First-principles data

Task: estimate the HSE06 on r²SCAN geometries result for an O atom (bonded to 2 In and 1 Ga; 2.70 Å from the defect) at an O vacancy holding two H (charge 0; as two H on metals; the missing O was bonded to 2 Ga and 1 Zn; nearest metals Ga at 1.9 Å, Zn at 2.1 Å, Ga at 2.2 Å, In at 3.4 Å and Ga at 3.7 Å) in underdense amorphous InGaZnO4 of density 5.24 g/cm³ (remark: such values missed their lab check; a learned potential made the glass).
Answer: C_Q (e²qQ/h) of ¹⁷O 5.90 MHz

Task: estimate the HSE06 on r²SCAN geometries result for an O atom (bonded to 2 Ga and 1 Zn; 3.84 Å from the defect) at interstitial H (charge -1; as H on metal; nearest metals Zn at 1.8 Å, In at 1.8 Å, Ga at 2.6 Å, Zn at 2.9 Å and Zn at 3.0 Å) in a-InGaZnO (In:Ga:Zn = 1:3:2) (remark: such values missed their lab check; a learned potential made the glass; usually not the lowest form at this charge).
Answer: C_Q (e²qQ/h) of ¹⁷O 5.71 MHz

Q: What does HSE06 on r²SCAN geometries give for an O atom (bonded to 3 Ga at 1.85 to 1.98 Å) (the lower in coupling of 2 such) in amorphous Ga2O3 (quenched sample no. 4, free of defects) (remark: such values missed their lab check; a learned potential made the glass)?
A: The C_Q (e²qQ/h) of ¹⁷O is 5.51 MHz.

Q: What does DFT-r2SCAN give for an O atom (bonded to 2 In and 2 Zn; 2.27 Å from the defect) at interstitial H (charge +1; as a hydroxyl; nearest metals In at 2.4 Å, In at 2.5 Å, In at 2.6 Å, Ga at 3.1 Å and In at 3.1 Å) in a-InGaZnO (In:Ga:Zn = 3:1:1) (remark: such values missed their lab check; a learned potential made the glass)?
A: The C_Q (e²qQ/h) of ¹⁷O is -3.21 MHz and the electric field gradient asymmetry parameter is 0.57.

Q: What does HSE06 on r²SCAN geometries give for an O atom (bonded to 1 Ga and 2 Zn; 3.03 Å from the defect) at an O vacancy (charge 0; the missing O was bonded to 2 Ga and 2 Zn; nearest metals Ga at 1.6 Å, Ga at 1.7 Å, Zn at 2.6 Å, Zn at 2.8 Å and Zn at 3.3 Å) in amorphous Ga-Zn oxide (Ga:Zn = 1:2) (remark: such values missed their lab check; a learned potential made the glass; includes a lasting rearrangement of the glass)?
A: The C_Q (e²qQ/h) of ¹⁷O is 4.72 MHz.

Q: What does DFT-r2SCAN give for an O atom (bonded to 1 In and 2 Ga; 3.78 Å from the defect) at interstitial H (charge -1; as a hydroxyl; nearest metals In at 2.6 Å, In at 2.8 Å, Ga at 2.9 Å, Ga at 3.0 Å and Ga at 3.4 Å) in amorphous oxide of In and Ga in the atomic ratio 1:2 (remark: such values missed their lab check; a learned potential made the glass; metals trap two of the electrons, and in HSE06 such forms are almost never as stable as charge +1)?
A: The C_Q (e²qQ/h) of ¹⁷O is 3.16 MHz and the electric field gradient asymmetry parameter is 0.14.

Task: estimate the DFT-r2SCAN result for an O atom (bonded to 2 In, 1 Ga and 1 Zn; 2.89 Å from the defect) at interstitial H (charge +1; as a hydroxyl; nearest metals Zn at 2.5 Å, Zn at 2.6 Å, Ga at 2.7 Å, In at 2.7 Å and In at 2.9 Å) in a-InGaZnO (In:Ga:Zn = 2:2:1) (remark: such values missed their lab check; a learned potential made the glass).
Answer: C_Q (e²qQ/h) of ¹⁷O -2.16 MHz and electric field gradient asymmetry parameter 0.89

Task: estimate the HSE06 on r²SCAN geometries result for an O atom (bonded to 2 In, 1 Ga and 1 Zn at 1.86 to 2.26 Å) in a-InGaZnO (In:Ga:Zn = 1:1:2) (quenched sample no. 6, free of defects) (remark: such values missed their lab check; a learned potential made the glass).
Answer: C_Q (e²qQ/h) of ¹⁷O -2.55 MHz

Q: What does DFT-r2SCAN give for an O atom (bonded to 4 Zn; 3.14 Å from the defect) at interstitial H (charge -1; as a hydroxyl; nearest metals Zn at 2.5 Å, Zn at 2.6 Å, In at 2.7 Å, In at 2.8 Å and Zn at 2.9 Å) in a-InGaZnO (In:Ga:Zn = 1:1:4) (remark: such values missed their lab check; a learned potential made the glass; it may ionize in a larger cell; metals trap two of the electrons, and in HSE06 such forms are almost never as stable as charge +1; the sign means little, as η is near 1)?
A: The C_Q (e²qQ/h) of ¹⁷O is -1.87 MHz and the electric field gradient asymmetry parameter is 0.95.

Task: estimate the HSE06 on r²SCAN geometries result for an O atom (bonded to 2 Ga and 1 Zn; 3.02 Å from the defect) at an O vacancy holding one H (charge +1; as H on metal; the missing O was bonded to 1 In, 1 Ga and 2 Zn; nearest metals Zn at 2.0 Å, Zn at 2.0 Å, Ga at 2.2 Å, In at 2.9 Å and Zn at 3.1 Å) in a-InGaZnO (In:Ga:Zn = 2:1:2) (remark: such values missed their lab check; a learned potential made the glass; includes a lasting rearrangement of the glass).
Answer: C_Q (e²qQ/h) of ¹⁷O 5.99 MHz

Q: What does HSE06 on r²SCAN geometries give for an O atom (bonded to 3 In and 1 Zn; 2.89 Å from the defect) at an O vacancy holding one H (charge -1; as H on metal; the missing O was bonded to 3 In; nearest metals In at 1.5 Å, In at 2.1 Å, In at 2.4 Å, Zn at 2.4 Å and In at 3.6 Å) in amorphous oxide of In and Zn in the atomic ratio 2:1 (remark: such values missed their lab check; a learned potential made the glass; it may ionize in a larger cell; metals trap two of the electrons, and in HSE06 such forms are almost never as stable as charge +1; includes a lasting rearrangement of the glass)?
A: The C_Q (e²qQ/h) of ¹⁷O is 2.97 MHz.

Q: What does DFT-r2SCAN give for an O atom (bonded to 1 In and 3 Zn at 1.94 to 2.05 Å) in a-InGaZnO (In:Ga:Zn = 5:1:6) (quenched sample no. 4, free of defects) (remark: such values missed their lab check; a learned potential made the glass)?
A: The C_Q (e²qQ/h) of ¹⁷O is -3.51 MHz and the electric field gradient asymmetry parameter is 0.57.

Q: What does DFT-r2SCAN give for an O atom (bonded to 1 In, 1 Ga and 2 Zn; 3.03 Å from the defect) at interstitial H (charge -1; as H on metal; nearest metals Ga at 1.6 Å, Zn at 2.0 Å, In at 2.7 Å, Zn at 3.0 Å and Zn at 3.3 Å) in a-InGaZnO (In:Ga:Zn = 4:2:3) (remark: such values missed their lab check; a learned potential made the glass; usually not the lowest form at this charge)?
A: The C_Q (e²qQ/h) of ¹⁷O is -2.18 MHz and the electric field gradient asymmetry parameter is 0.59.